the Cu(C2H4) adsorbate on Cu(111) was studied in RPBE//rev-vdW-DF2 (remark: the same calculation in rev-vdW-DF2 missed its lab check), where its formation energy referenced to solid Cu and gas-phase CH4 and H2 equals 2.48 eV.
Within optB88-vdW//rev-vdW-DF2, CoO(tmeda) adsorbed on Co(0001) (tmeda: tetramethylethylenediamine) (remark: the same calculation in rev-vdW-DF2 missed its lab check) is found to have a formation energy E_f with respect to solid cobalt and gaseous CH4, NH3, H2O and H2 of 3.96 eV.
Within r2SCAN+rVV10//rev-vdW-DF2, adsorbed HCO on Mo(110) (cyclopentadienyl precoverage 2.3 nm⁻²) (1.75 nm² surface supercell) (remark: the same calculation in rev-vdW-DF2 missed its lab check on clean surfaces) is found to have a formation energy (gas-phase references: CH4, H2O, H2) of 0.29 eV.
Within hybrid DFT (HSE06), the F_O defect in amorphous InGaZnO4 (O site, bond lengths before defect formation: 1.81 Å to Ga, 2.00 Å to Zn, 2.10 Å to In, ε_F at CBM, vs. ½F2 and ½O2) (remark: a learned potential made the glass; not checked against measurements; one site in one model) is found to have a defect formation energy E^f[X^q] for q = +1 of -0.84 eV.
Within HISS, an O vacancy near the monoclinic-HfO2(001)/amorphous-SiO2 interface (6.2 Å into the amorphous SiO2 from interface 1, at a site bonded to 2 Si, Fermi level at the VBM of monoclinic HfO2, against O2 molecules) (remark: one site in one model; includes a wider rearrangement of the stack; not converged with the cell's size; not checked against measurements) is found to have an E^f (q = +2) of -3.42 eV.
Ti(CH3C(CH3)O) adsorbed on Si-terminated C49-TiSi2(021) (axes a < c < b) was studied in optB88-vdW//rev-vdW-DF2 (remark: the same calculation in rev-vdW-DF2 missed its lab check), where its formation energy taking Ti(s), CH4(g), H2O(g) and H2(g) as the reference states equals 0.12 eV.
CHC(CF3)O adsorbed on Rh(111) was studied in RPBE//rev-vdW-DF2 (remark: the same calculation in rev-vdW-DF2 missed its lab check), where its ΔE_form (ref. CH4(g), H2O(g), HF(g), H2(g)) equals 6.49 eV.
CHCHCHCHC adsorbed on Ni(111) was studied in RPBE//rev-vdW-DF2 (remark: the same calculation in rev-vdW-DF2 missed its lab check), where its formation energy with CH4(g) and H2(g) as reference states equals 7.05 eV.